Computed values

r²SCAN gives Hf3ZrSi2 in Fmm2 a Hf-5d N(E_F) per eV per Hf atom of 0.50, a Zr-4d N(E_F) per eV per Zr atom of 0.49 and a Si-3p N(E_F) per eV per Si atom of 0.087.
r2SCAN+rVV10 gives UHfSe4 in C2/m a V_zz(Hf) of -6.99 ×10²¹ V/m², an EFG asymmetry parameter η at the Hf site of 0.35, an absolute value of the nuclear quadrupole coupling constant of hafnium of 570 MHz and a highest-frequency Hf NQR line of 121 MHz.
r2SCAN+rVV10 predicts that FrTl4Cl5 in Immm has a hole effective mass along the a axis of 0.65 m_0, an effective mass of holes in the b direction of 0.67 m_0 and a hole effective mass along c of 3.9 m_0.
r2SCAN+U gives Ca2CrNbO6 in P21/c a 3d-projected electron count per Cr site in the occupied bands of 4.1, a centre of gravity of the occupied Cr 3d states with respect to the top of the valence band of -2.29 eV, a 4d-projected electron count per Nb site in the occupied bands of 2.6, a centre of gravity of the occupied Nb 4d states with respect to the top of the valence band of -4.64 eV, a 2p-projected electron count per O site in the occupied bands of 5.1 and a centre of gravity of the occupied O 2p states with respect to the top of the valence band of -3.13 eV.
r2SCAN+rVV10 predicts that NiPt3Te8 in C2/m has a density of states at the Fermi energy including spin-orbit interaction of 0.36 per eV per atom.
r²SCAN predicts that Cr2Ni3Rh3 in Pmmm has a C11 of 318 GPa, a C12 of 148 GPa, a C13 of 144 GPa, a C22 of 318 GPa, a C23 of 151 GPa and a C33 of 300 GPa.
r2SCAN+rVV10 gives Ba2CeS4 in Pbam a 5p-projected electron count per Ba site in the occupied bands of 6.0, a centre of gravity of the occupied Ba 5p states with respect to the top of the valence band of -11.52 eV, a 5d-projected electron count per Ce site in the occupied bands of 2.1, a 4f-projected electron count per Ce site in the occupied bands of 1.0, a centre of gravity of the occupied Ce 4f states with respect to the top of the valence band of -0.47 eV and a 3p-projected electron count per S site in the occupied bands of 5.0.
HSE gives Na2NbO3F in P4/nmm a calculated electronic band gap of 3.2 eV.